At the DFT-r2SCAN level, Gd2MgO2Se2 (R-3m) shows a formation energy per atom of -2.81 eV atom⁻¹.
According to DFT-r2SCAN, the (0001) surface of Sc3Ti2Ge3 (P63/mcm) (remark: on (0001), next to Ti) has a ΔE‡_diss from CH4(g) (r²SCAN) of 0.44 eV, a r²SCAN barrier height ΔE‡ for dissociating adsorbed CH4 of 0.80 eV and an E_TS for CH4 dissociation in r2SCAN of 0.44 eV.